TiNbVN₃ in Imm2 / r²SCAN+rVV10 (remark: doubtful) / V/N 9.8 Å3/atom
CoTiO₂Br₂, nanosheet, -2% uniaxial strain in its plane, at right angles to a shortest lattice vector / LDA / largest atomic spin magnetic moment 2.384 μB
cubic CsSnBr3 in Pm-3m, -1.2% biaxial strain in the (111) plane / PBEsol / V/N 37.8 Å3/atom
Ba₂TiPbO₆ in Fm3̄m / revPBE / theoretical bandgap 1.23 eV
TiV₂NbO₈ in Pm / PBE / mean density of states in a window of roughly ±0.4 eV centred on EF 0.307 states/eV per atom / degree of spin polarisation around EF 60.24 % / largest atomic spin magnetic moment 1.296 μB
indium monosulfide in P6₃/mmc, started as NiAs type / PET-OMAD-S (machine-learned potential) (remark: doubtful: it includes the strain energy of another functional's geometry) / enthalpy of formation -0.41 eV/atom; vs experimental value: InS (Pnnm): formation enthalpy -133.9 kJ/mol (298 K)
Mo₂Se₃Te in P3̄m1 / PBE+D3(BJ) / theoretical density 7.405 g/cm3 / mean distance to the closest neighbouring atom 2.563 Å / cell parameter a 3.331 Å / c 25.96 Å
Mg₂VCr₂O₈ in Cmce / PBE+U / largest atomic spin magnetic moment 2.050 μB